GGA-PBEsol predicts that neutral V_S (site 2 of 2) in BaHf4S8 (space group R-3m) (26-atom cell) has a D(E) averaged from about 0.4 eV below to about 0.4 eV above E_F of 0.402 states/eV per atom.
GGA-PBEsol gives Ga substituting for In in CsCl-type RhIn (space group Pm-3m) (1 in 16) a D(E) averaged from about 0.4 eV below to about 0.4 eV above E_F of 0.506 states/eV per atom.
HSE predicts that AgPdSr2 (space group P4/mmm) has a D(E) averaged from about 0.4 eV below to about 0.4 eV above E_F of 0.433 states/eV per atom.
optB86b-vdW predicts that neutral Ge_i in C9Ge5Si2 (space group Pm) (32-atom cell) has a D(E) averaged from about 0.4 eV below to about 0.4 eV above E_F of 0.130 states/eV per atom.
r2SCAN+D3(BJ)-ATM gives Sr_La in CaLa2Pd3 (space group P4/mmm) (1 in 8) a D(E) averaged from about 0.4 eV below to about 0.4 eV above E_F of 0.528 states/eV per atom.
GGA-PBEsol predicts that Sc substituting for Y (next to 1 Sn, 6 Y and 7 Zn) in Y6Zn5Sn (space group Immm) (8.33% Sc) has a D(E) averaged from about 0.4 eV below to about 0.4 eV above E_F of 0.763 states/eV per atom.
HSE12s gives neutral V_In in AsBInP (space group Pmm2) (32-atom cell) a D(E) averaged from about 0.4 eV below to about 0.4 eV above E_F of 0.130 states/eV per atom.
r²SCAN predicts that neutral Co_Si (site 3 of 5) in CoNi4Si10 (space group C2/m) (45-atom cell) has a D(E) averaged from about 0.4 eV below to about 0.4 eV above E_F of 0.230 states/eV per atom, a spin polarisation in the vicinity of the Fermi level of -6.91 %, a net spin magnetization integrated over the cell of 2.147 μB and a largest atomic spin magnetic moment of 1.736 μB.
GGA-PBEsol predicts that Ga_Au in AlAu (space group Pnma) (12.5% Ga) (remark: doubtful: the cells may differ in a second way, such as a distortion that only some of them made, so their differences needn't come from the stated change) has a D(E) averaged from about 0.4 eV below to about 0.4 eV above E_F of 0.249 states/eV per atom.
r2SCAN-L predicts that a neutral Al-on-P antisite (site 2 of 5) in AlB6P5As2 (space group Cm) (42-atom cell) has a D(E) averaged from about 0.4 eV below to about 0.4 eV above E_F of 0.093 states/eV per atom.
HSE predicts that La substituting for Ti in MoSi2-type Ti2Pd (space group I4/mmm) (25% La) has a D(E) averaged from about 0.4 eV below to about 0.4 eV above E_F of 0.856 states/eV per atom.
r²SCAN gives neutral V_Ca in CaGa4Pd2Ru (space group R-3m) (32-atom cell) a D(E) averaged from about 0.4 eV below to about 0.4 eV above E_F of 0.382 states/eV per atom.